PBEsol predicts that In substituting for Ge in GeSi5 (P2) (1 in 8) (remark: doubtful) has a substitution energy of 1.24 eV.
r2SCAN predicts that Sn on the Ge site in Y5Ge3C (P63/mcm) (dopant: Sn, 16.7%) has a lattice constant a of 8.548 Å, a lattice constant c of 6.520 Å, a mean distance from the doped site to its 7 nearest neighbours of 3.165 Å and a change in volume per atom of 2.189 %.
BEEF-vdW gives the (001) surface plane of Ni6RhZr2 (C2/m) (t_film = 18.0 Å) a work function of 4.96 eV.
PBEsol predicts that MnMgSTe (Pmc21) has a volume of 26.2 Å³ per atom.
PBEsol predicts that a slab cut parallel to the (110) plane of AlYLaMg (about 8 Å thick, with cerium in place of the outermost lanthanum) has a net moment of 0.24 μB per atom.
rev-vdW-DF2 predicts that CuNiLaCa (Amm2) has a density of states within about 0.2 eV of the Fermi level of 0.771 states/eV per atom and a mean Fermi velocity of 3.427 10⁵ m/s.
r2SCAN+SOC predicts that EuHBr (P4/nmm) has a largest spin moment on one atom of 6.560 μB and a largest orbital moment on one atom, in size of 0.083 μB.
MACE-MPA-0 (machine-learned potential) gives Sc3Te4 (C2/m) an energy of formation of -1.29 eV per atom.
PBEsol predicts that InAl5As6 (P31m) (remark: doubtful) has a mean electron mass of 0.13 electron masses.
MS0 gives the (10-10) surface plane of Pb6Se5Te (P-3m1) (t_film = 3.8 Å) a theoretical smallest direct gap of 0.902 eV.
When bulk Bi2S3 (phase not stated) is measured, the band gap is 1.3 eV (direct, approximate). r2SCAN predicts that the (0001) surface plane of Bi2S3 (R-3c) (t_film = 9.3 Å) has a theoretical band gap of 1.42 eV.
r2SCAN gives a neutral H interstitial in Au3Pd12Sb (P4/mmm) (32-atom host supercell) a largest shift of a host atom of 0.037 Å.
PBEsol gives RhHfAs (P-62m) a volume of 16.0 Å³ per atom.
r2SCAN gives the (001) surface plane of Zn2La4O (I4/mmm) (t_film = 21.8 Å) a density of states within about 0.2 eV of the Fermi level of 0.712 states/eV per atom.
HSE06 predicts that the (001) surface plane of BiMg8 (I4/mmm) (t_film = 8.9 Å) has a theoretical band gap of 0.00 eV.
PBEsol gives Ir4PtAl5 (P4/mmm) a bulk modulus of 235 GPa.
PBEsol predicts that the (110) surface of MgYPdAg (F-43m) (12.0 Å film) has a work function of 3.42 eV.
r2SCAN gives a neutral Co vacancy in ScCo2 (Fd-3m) (24-atom cell) a density of states within about 0.4 eV of the Fermi level of 0.796 states/eV per atom, a spin polarisation near the Fermi level of -43.92 %, a net spin moment of the cell of 16.11 μB and a largest spin moment on one atom of 1.580 μB.
r2SCAN predicts that a neutral La vacancy (8-fold site) in La8SiBi5 (I-4) (28-atom cell) has a density of states within about 0.4 eV of the Fermi level of 0.812 states/eV per atom.
r2SCAN+D4 gives the (100) surface plane of AgK4Cl5 (I4) (t_film = 19.1 Å) (remark: doubtful: it includes the strain energy of another functional's geometry) a surface energy of 0.24 J/m².
PBEsol predicts that the (100) surface plane of InZrSc2 (I4/mmm) (t_film = 13.1 Å) has a density of states within about 0.2 eV of the Fermi level of 1.511 states/eV per atom.
PBEsol predicts that Hf substituting for Ta in Ta4Mo5 (I4/mmm) (1 in 12) has a density of states within about 0.4 eV of the Fermi level of 0.692 states/eV per atom.
HSE06 predicts that GaIn2P2As (P-3m1) has a density of states within about 0.4 eV of the Fermi level of 0.375 states/eV per atom.
HSE06 gives In on the Zn site in ZnSr2NSb (P21/m) (1/8 substitution) a theoretical widest gap near the Fermi level of 0.543 eV and a theoretical gap between filled and empty levels of 0.000 eV.